DFT results

When K2CoF4 (potassium tetrafluorocobaltate(II)) [No. 12] is calculated with r2SCAN+U, the average net Bader charge per K atom is 0.89 e, the average net Bader charge per Co atom is 1.53 e and the average net Bader charge per F atom is -0.83 e.
We ran r²SCAN on Ag3Zn [No. 139] and found that its average net Bader charge per Ag atom is -0.11 e and its average net Bader charge per Zn atom is 0.33 e.
When AuPdSn4 [No. 123] is calculated with r²SCAN, the average net Bader charge per Pd atom is -0.78 e, the average net Bader charge per Au atom is -0.96 e and the average net Bader charge per Sn atom is 0.43 e.
We ran r²SCAN on Al4IrNpSi2 [No. 123] and found that its average net Bader charge per Np atom is 1.37 e, its average net Bader charge per Ir atom is -4.98 e, its average net Bader charge per Al atom is 1.88 e and its average net Bader charge per Si atom is -1.96 e.
We ran r2SCAN+U on CuHgO4Pt [No. 74] and found that its average net Bader charge per Cu atom is 1.20 e, its average net Bader charge per Hg atom is 1.02 e, its average net Bader charge per Pt atom is 1.62 e and its average net Bader charge per O atom is -0.96 e.
We ran r²SCAN on Ag3CuSr4 [No. 25] and found that its average net Bader charge per Sr atom is 1.27 e, its average net Bader charge per Cu atom is -1.16 e and its average net Bader charge per Ag atom is -1.31 e.
When Cl2I2MnNa2 [No. 12] is calculated with r2SCAN+U+rVV10, the average net Bader charge per Na atom is 0.88 e, the average net Bader charge per Mn atom is 1.34 e, the average net Bader charge per I atom is -0.73 e and the average net Bader charge per Cl atom is -0.82 e.
When ClNiO2 [No. 2] is calculated with r2SCAN+U+rVV10, the average net Bader charge per Ni atom is 1.26 e, the average net Bader charge per Cl atom is -0.56 e and the average net Bader charge per O atom is -0.35 e.
When LaMg11Zn [No. 12] is calculated with r²SCAN, the average net Bader charge per La atom is 1.09 e and the average net Bader charge per Zn atom is -4.63 e.
We ran r²SCAN on CoNiPtRh [No. 119] and found that its average net Bader charge per Co atom is 0.57 e, its average net Bader charge per Ni atom is 0.26 e, its average net Bader charge per Rh atom is -0.17 e and its average net Bader charge per Pt atom is -0.66 e.
When FeNb6W [No. 139] is calculated with r²SCAN, the average net Bader charge per Nb atom is 0.24 e, the average net Bader charge per W atom is -0.93 e and the average net Bader charge per Fe atom is -0.53 e.
We ran r²SCAN on Ir3Mo4Rh2 [No. 12] and found that its average net Bader charge per Mo atom is 0.83 e, its average net Bader charge per Rh atom is -0.47 e and its average net Bader charge per Ir atom is -0.80 e.
When In4PtSr [No. 51] is calculated with r²SCAN, the average net Bader charge per Sr atom is 1.36 e, the average net Bader charge per Pt atom is -1.39 e and the average net Bader charge per In atom is 0.01 e.
When Al4V2Zr [No. 139] is calculated with r²SCAN, the average net Bader charge per Zr atom is 1.22 e, the average net Bader charge per V atom is 0.31 e and the average net Bader charge per Al atom is -0.46 e.
We ran r²SCAN on Ga4IrRh2Y [No. 166] and found that its average net Bader charge per Y atom is 1.68 e, its average net Bader charge per Rh atom is -0.87 e, its average net Bader charge per Ir atom is -1.02 e and its average net Bader charge per Ga atom is 0.27 e.
When K2BaPaTe4 [P2/m] is calculated with r2SCAN+rVV10, the average net Bader charge per K atom is 0.80 e, the average net Bader charge per Ba atom is 1.38 e, the average net Bader charge per Pa atom is 1.95 e and the average net Bader charge per Te atom is -1.23 e.
When CaLaNiRh [No. 38] is calculated with r²SCAN, the average net Bader charge per Ca atom is 1.29 e, the average net Bader charge per La atom is 1.23 e, the average net Bader charge per Ni atom is -1.02 e and the average net Bader charge per Rh atom is -1.50 e.
When RbKUS4 [Cmcm] is calculated with r2SCAN+rVV10, the average net Bader charge per Rb atom is 0.84 e, the average net Bader charge per K atom is 0.86 e, the average net Bader charge per U atom is 2.15 e and the average net Bader charge per S atom is -0.96 e.
We ran r2SCAN+rVV10 on AsCs4F [No. 15] and found that its average net Bader charge per Cs atom is 0.68 e, its average net Bader charge per As atom is -1.82 e and its average net Bader charge per F atom is -0.90 e.
When MgPrPt [No. 189] is calculated with r²SCAN, the average net Bader charge per Pr atom is 1.41 e, the average net Bader charge per Mg atom is 1.39 e and the average net Bader charge per Pt atom is -2.80 e.
When Cs2I6IrK [No. 225] is calculated with r2SCAN+rVV10, the average net Bader charge per Cs atom is 0.85 e, the average net Bader charge per K atom is 0.80 e, the average net Bader charge per Ir atom is 0.27 e and the average net Bader charge per I atom is -0.46 e.
We ran r²SCAN on AgGa3Sc2 [No. 69] and found that its average net Bader charge per Sc atom is 1.48 e, its average net Bader charge per Ag atom is -0.97 e and its average net Bader charge per Ga atom is -0.66 e.
When Au3La3Pt [No. 12] is calculated with r²SCAN, the average net Bader charge per La atom is 1.57 e, the average net Bader charge per Pt atom is -1.12 e and the average net Bader charge per Au atom is -1.19 e.
We ran r²SCAN on GeK2O6U [No. 84] and found that its average net Bader charge per K atom is 0.87 e, its average net Bader charge per U atom is 3.05 e, its average net Bader charge per Ge atom is 2.43 e and its average net Bader charge per O atom is -1.20 e.
When C2H4N6O2 [No. 15] is calculated with r2SCAN+rVV10, the average net Bader charge per C atom is 1.01 e, the average net Bader charge per H atom is 0.48 e, the average net Bader charge per O atom is -0.52 e and the average net Bader charge per N atom is -0.49 e.
When Nb2Ga3Al4 [C2/m] is calculated with r²SCAN, the average net Bader charge per Nb atom is 0.14 e, the average net Bader charge per Ga atom is -0.54 e and the average net Bader charge per Al atom is 0.34 e.
We ran r²SCAN on Bi3O7Sn [No. 20] and found that its average net Bader charge per Bi atom is 2.05 e, its average net Bader charge per Sn atom is 2.57 e and its average net Bader charge per O atom is -1.24 e.
We ran r2SCAN+U on K4MnNp3O12 [No. 229] and found that its average net Bader charge per K atom is 0.86 e, its average net Bader charge per Mn atom is 1.61 e, its average net Bader charge per Np atom is 2.82 e and its average net Bader charge per O atom is -1.12 e.
When MgCdTe2 [R3m] is calculated with r2SCAN+rVV10, the average net Bader charge per Mg atom is 1.60 e, the average net Bader charge per Cd atom is 0.61 e and the average net Bader charge per Te atom is -1.11 e.
We ran r2SCAN+rVV10 on As6Ca5Sn2 [No. 55] and found that its average net Bader charge per Ca atom is 1.44 e, its average net Bader charge per Sn atom is 0.60 e and its average net Bader charge per As atom is -1.40 e.
We ran r2SCAN+U on CoGa3Li3O8 [No. 166] and found that its average net Bader charge per Li atom is 0.91 e, its average net Bader charge per Co atom is 1.65 e, its average net Bader charge per Ga atom is 1.97 e and its average net Bader charge per O atom is -1.29 e.
When Cu3Sn3S8 [R-3m] is calculated with r²SCAN, the average net Bader charge per Cu atom is 0.65 e, the average net Bader charge per Sn atom is 1.67 e and the average net Bader charge per S atom is -0.87 e.